DFT results

HfTiMoCo (P4mm)
functional: MACE-MPA-0 (machine-learned potential)
elastic stiffness c44: 44.58 GPa
Poisson's ratio (Voigt–Reuss–Hill average): 0.344
longitudinal sound velocity vl (polycrystalline): 4.807 km/s
transverse sound velocity vt of the polycrystalline aggregate: 2.347 km/s
Debye temperature (elastic): 312.3 K

MnFe2Co (I4/mmm)
functional: MEAM (force field)
elastic stiffness c44: 94.29 GPa
Poisson's ratio (Voigt–Reuss–Hill average): 0.352
longitudinal sound velocity vl (polycrystalline): 5.730 km/s
transverse sound velocity vt of the polycrystalline aggregate: 2.736 km/s
Debye temperature (elastic): 403.8 K

LiFeF6 (R-3)
functional: PET-OMat-S (machine-learned potential)
elastic stiffness c44: 17.23 GPa
Poisson's ratio (Voigt–Reuss–Hill average): 0.199
longitudinal sound velocity vl (polycrystalline): 3.845 km/s
transverse sound velocity vt of the polycrystalline aggregate: 2.358 km/s
Debye temperature (elastic): 334.9 K

CsNO₃ (R3m)
functional: SevenNet-0 (machine-learned potential)
elastic stiffness c44: 7.08 GPa
Poisson's ratio (Voigt–Reuss–Hill average): 0.328
longitudinal sound velocity vl (polycrystalline): 2.873 km/s
transverse sound velocity vt of the polycrystalline aggregate: 1.454 km/s
Debye temperature (elastic): 172.2 K

Pd₂AgZn (P4/mmm)
functional: MACE-MPA-0 (machine-learned potential)
elastic stiffness c44: 68.48 GPa
Poisson's ratio (Voigt–Reuss–Hill average): 0.338
longitudinal sound velocity vl (polycrystalline): 4.162 km/s
transverse sound velocity vt of the polycrystalline aggregate: 2.059 km/s
Debye temperature (elastic): 275.5 K

CaRu₂Ga₃ (P6/mmm)
functional: PET-MAD-S 1.6 (machine-learned potential)
elastic stiffness c44: 79.51 GPa
Poisson's ratio (Voigt–Reuss–Hill average): 0.281
longitudinal sound velocity vl (polycrystalline): 5.215 km/s
transverse sound velocity vt of the polycrystalline aggregate: 2.877 km/s
Debye temperature (elastic): 368.7 K

Ba2P (Fm-3m)
functional: DFT (PBEsol)
elastic stiffness c44: 6.48 GPa
polarization-averaged intraband plasma energy: 2.723 eV
orientationally averaged ρλ figure of merit: 24.59 10⁻¹⁶ Ω m²
Poisson's ratio (Voigt–Reuss–Hill average): 0.350
longitudinal sound velocity vl (polycrystalline): 3.159 km/s
transverse sound velocity vt of the polycrystalline aggregate: 1.516 km/s

B5P3AsSb (R3m)
functional: DFT (PBEsol)
elastic stiffness c44: 117.6 GPa
Poisson's ratio (Voigt–Reuss–Hill average): 0.155
Vickers hardness predicted by an empirical model: 19.71 GPa
longitudinal sound velocity vl (polycrystalline): 8.581 km/s
transverse sound velocity vt of the polycrystalline aggregate: 5.484 km/s
Debye temperature (elastic): 760.1 K

CsMgAgTe₂ (I-4m2)
functional: PET-OMat-S (machine-learned potential)
elastic stiffness c44: 8.13 GPa
Poisson's ratio (Voigt–Reuss–Hill average): 0.282
longitudinal sound velocity vl (polycrystalline): 2.535 km/s
transverse sound velocity vt of the polycrystalline aggregate: 1.397 km/s
Debye temperature (elastic): 142.1 K

TaHfMoP₃ (R3)
functional: PET-OMAD-S (machine-learned potential)
elastic stiffness c44: 179.3 GPa
Poisson's ratio (Voigt–Reuss–Hill average): 0.247
longitudinal sound velocity vl (polycrystalline): 5.876 km/s
transverse sound velocity vt of the polycrystalline aggregate: 3.407 km/s
Debye temperature (elastic): 450.0 K

PtNi₃Si₂ (P4mm)
functional: MACE-MPA-0 (machine-learned potential)
elastic stiffness c44: 30.48 GPa
Poisson's ratio (Voigt–Reuss–Hill average): 0.400
longitudinal sound velocity vl (polycrystalline): 5.027 km/s
transverse sound velocity vt of the polycrystalline aggregate: 2.049 km/s
Debye temperature (elastic): 299.8 K

La3MoO6 (R-3)
functional: CHGNet 0.3.0 (machine-learned potential)
remark: not the ground state; doubtful: it relaxed to a cell whose proportions differ from the given one's by over 8%
elastic stiffness c44: 32.61 GPa
max. Γ phonon freq. (computed cell): 486.6 cm^-1
Poisson's ratio (Voigt–Reuss–Hill average): 0.357
longitudinal sound velocity vl (polycrystalline): 5.039 km/s
transverse sound velocity vt of the polycrystalline aggregate: 2.378 km/s
Debye temperature (elastic): 315.1 K

Ni₄InAl₃ (P4/mmm)
functional: PET-OMat-S (machine-learned potential)
elastic stiffness c44: 87.26 GPa
Poisson's ratio (Voigt–Reuss–Hill average): 0.308
longitudinal sound velocity vl (polycrystalline): 5.723 km/s
transverse sound velocity vt of the polycrystalline aggregate: 3.013 km/s
Debye temperature (elastic): 427.7 K

ZrMoSe₄ (P-6m2)
functional: DFT-LDA
elastic stiffness c44: 7.87 GPa
Poisson's ratio (Voigt–Reuss–Hill average): 0.314

HfTiNbC₃ (I4mm)
functional: SevenNet-l3i5 (machine-learned potential)
elastic stiffness c44: 143.7 GPa
Poisson's ratio (Voigt–Reuss–Hill average): 0.230
longitudinal sound velocity vl (polycrystalline): 7.569 km/s
transverse sound velocity vt of the polycrystalline aggregate: 4.482 km/s
Debye temperature (elastic): 654.8 K

In2Ga3AsBi4 (R3m)
functional: DFT (PBEsol)
elastic stiffness c44: 16.69 GPa
Poisson's ratio (Voigt–Reuss–Hill average): 0.316
longitudinal sound velocity vl (polycrystalline): 3.074 km/s
transverse sound velocity vt of the polycrystalline aggregate: 1.595 km/s
Debye temperature (elastic): 167.1 K